First-principles data

[Ru(C6H5O3)(H2O)4]²⁺ in aqueous solution, octahedral, doublet, ligand bound by 1 carbonyl O and 1 phenolic O; ligand, in any protonation state: maltolate by ωB97M-V/SMD//B3LYP-D4 with no outer waters -> Wiberg bond order from Ru to the ligand's phenolic O 0.66, Wiberg bond order from Ru to the ligand's carbonyl O 0.43, Ru–Ow Wiberg bond index (min) 0.29, max. WBI(Ru–OH2) 0.37